## PtSBr₂ [P2₁/m]
r2SCAN+rVV10 results
lattice parameter a: 7.580 angstrom
length of lattice vector b: 3.493 angstrom
cell length c: 7.623 angstrom
mass density: 6.477 g/cm^3
mean NN distance: 2.335 angstrom
cell angle beta (conventional cell): 100.6 degrees

## KTlPb₂Cl₆ [R3]
PET-MAD-S 1.6 (machine-learned potential) results
lowest optical-branch frequency at the BZ center (negative for an imaginary mode): 39.23 cm-1

## ordered TiS₀.₄Se₁.₂Te₀.₄ [P3m1], (0001) biaxial strain, ε = +1%
r2SCAN+rVV10 results
remark: without LO-TO splitting
ω_max(Γ): 354 cm-1

## TiRh [Cmmm]
DFT-PBEsol results
ρ(300 K): 32 μΩ·cm

## TaRh3 [P63/mmc], on the lattice of WRh3
r2SCAN+rVV10 results
electronic DOS in a window of about ±0.2 eV centered on the Fermi energy: 0.619 states/eV per atom

## CdI2-type ZrTe₂, uniaxially strained by +3% along [11-20]
HSEsol results
computed band gap E_g: 0.0 eV

## CdCN₂ [R-3m], [0001]–[11-20] shear strain: +4.5%
hybrid DFT (HSE06) results
computed band gap E_g: 3.5 eV

## ScNbO₄ [C2/c]
SevenNet-0 (machine-learned potential) results
modulus of rigidity (Hill average): 51.85 GPa
Young's modulus (Voigt–Reuss–Hill average): 138.2 GPa
highest Gamma-point phonon wavenumber of the calculated cell: 771.0 cm-1
Poisson's ratio (Voigt–Reuss–Hill average): 0.332
longitudinal acoustic velocity (polycrystalline average): 6.503 km s⁻¹
transverse acoustic velocity v_T in polycrystalline form: 3.260 km s⁻¹

## TiAuIn₂ [P4/mmm]
MACE-MPA-0 (machine-learned potential) results
mean atomic volume: 20 Å³ per atom

## CdZrZn2 [P4/mmm], on the lattice of MgZrZn2
DFT (r2SCAN) results
electronic DOS in a window of about ±0.2 eV centered on the Fermi energy: 0.394 states/eV per atom
mean magnitude of the group velocity on the Fermi surface: 6.600 10⁵ m/s
direction-averaged Drude plasma frequency: 5.324 eV
Drude plasma frequency for light polarized in the basal plane: 5.209 eV
Drude ħω_p (c-axis component): 5.547 eV
orientationally averaged ρλ figure of merit: 12.61 10⁻¹⁶ Ω m²

## YCuMnGe2 [I-4m2], +1.5% uniaxial strain along [110], other dimensions held
hybrid DFT (HSE06) results
net spin moment: 0.8 μ_B/atom

## MoCu₃ [Fm-3m]
DFT-PBEsol results
heat of formation: 0.3 eV per atom

## NbW₃RuC₅ [P3m1]
DFT (LDA) results
computed band gap E_g: 0.0 eV

## Ga₃AlN₃Sb [Amm2]
DFT (r2SCAN) results
electronic DOS in a window of about ±0.2 eV centered on the Fermi energy: 0.150 states/eV per atom

## NaTlBa₂Br₆ [R3]
SOGGA11-X results
computed band gap E_g: 6.4 eV

## ZnHfO₃ [R3c]
PET-OMAD-S+D3(BJ) (machine-learned potential) results
B_0: 186 GPa

## ordered Al₀.₂₅Sc₀.₂₅In₀.₅N [Cmmm]
rVV10 results
computed band gap E_g: 1.1 eV

## CoPd₃ [P4/mmm], (001) biaxial strain, ε = -2%
CHGNet 0.3.0 (machine-learned potential) results
lowest optical-branch frequency at the BZ center (negative for an imaginary mode): 61.77 cm-1

## Cs2CoS2F [P-3m1], +2.25% uniaxial strain along [0001]
LDA+U results
E(ε) − E(0): 3.060 meV/atom
σ_uniaxial (tensile > 0): 2.165 GPa

## Ga₃ScO₆ [R-3]
DFT-PBEsol results
mean atomic volume: 11 Å³ per atom

## MgZr3N [Pmmm], -2.4% uniaxial strain along [100]
DFT (r2SCAN) results
electronic DOS in a window of about ±0.2 eV centered on the Fermi energy: 0.572 states/eV per atom
E(ε) − E(0): 7.227 meV/atom
σ_uniaxial (tensile > 0): -4.832 GPa

## thortveitite-type Sc₂Si₂O₇, uniaxially strained by +0.5% along [001]
hybrid DFT (HSE06) results
computed direct gap E_g,dir: 6.571 eV

## Cd3Sn3S4Se2 [P3m1], on the lattice of Pb3Sn3S4Se2
DFT-PBEsol results
computed direct gap E_g,dir: 0.494 eV

## VRhZn [P4/nmm]
r2SCAN+D3(BJ)-ATM results
mean atomic volume: 13 Å³ per atom

## Ta3Ru [Cmcm]
PBEsol+DMFT results
largest persistent d-electron local moment in the paramagnet: 0.048 Bohr magnetons
max. instantaneous d moment: 1.519 Bohr magnetons
effective mass enhancement: 1.024

## Ti3In [P4/mmm]
PET-OMat-S (machine-learned potential) results
mean atomic volume: 19 Å³ per atom

## Cu₇Te [Fm-3m]
GFN1-xTB (tight binding) results
remark: without LO-TO splitting
ω_max(Γ): 178 cm-1

## Ge₃As₄ [I-43d], at the lattice parameters of Zr₃As₄
DFT (r2SCAN) results
electronic DOS in a window of about ±0.4 eV centered on the Fermi energy: 0.305 states/eV per atom

## Ga4PAs2Sb [P-42m]
SCAN+rVV10 results
heat of formation: -0.3 eV per atom

## ordered Mg₀.₅Zn₀.₅S [P-4m2]
DSH results
computed direct gap E_g,dir: 4.511 eV

## InAsS₃ [C2/m], at the lattice parameters of InSbS₃
TASK results
computed direct gap E_g,dir: 1.728 eV

## PtPdGe4 [P4/mmm], on the lattice of PtPdSn4
AM05 results
electronic DOS in a window of about ±0.2 eV centered on the Fermi energy: 0.555 states/eV per atom